Computed values

Task: estimate the DD-r2SCANH result for the yttrium silver selenide YAgSe2 (space group P-421m).
Answer: theoretical minimum direct band gap 2.091 eV

Task: estimate the MS-PBEl result for BaSn3Te4 (space group Pm-3m) (remark: doubtful: it includes the strain energy of another functional's geometry).
Answer: ΔE_mix vs. Fm-3m SnTe and Fm-3m BaTe 93.64 meV per atom

Q: What does r2SCAN give for Cd8S6SeTe (space group R3m) (+2% uniaxial strain along [0001], other dimensions held) (remark: without LO-TO splitting)?
A: The maximum zone-center phonon frequency (no LO-TO splitting) is 282 cm^-1.

Task: estimate the r2SCAN+SOC result for Pb2SnS2I2 (space group C2/m).
Answer: harmonic average of the effective mass of holes over crystal directions 0.278 m0

Task: estimate the PBEsol result for the tungsten aluminum silicide W2AlSi3 (space group P4mm).
Answer: (ρλ)_c 48.27 10⁻¹⁶ Ω m²

Q: What does PBEsol give for ordered Sc0.25In0.5Al0.25N (space group R3m)?
A: The G_VRH is 118.6 GPa, the Young's modulus (Voigt–Reuss–Hill average) is 298.1 GPa, the single-crystal elastic constant C11 is 379.9 GPa, the single-crystal elastic constant C12 is 132.8 GPa and the single-crystal elastic constant C13 is 99.64 GPa.

Task: estimate the HSE12s result for Co2B (space group I4/mcm) (at 8 GPa) (remark: doubtful: it relaxed to a cell whose proportions differ from the given one's by over 8%).
Answer: frequency of the lowest Γ-point optical mode (negative values denote imaginary frequencies) -490.6 cm^-1

Q: What does PBEsol give for BiLiSSe (space group R3m) (remark: doubtful)?
A: The average electronic part of the relative permittivity is 11.40 and the n_avg (long-wavelength limit, mean over directions) is 3.376.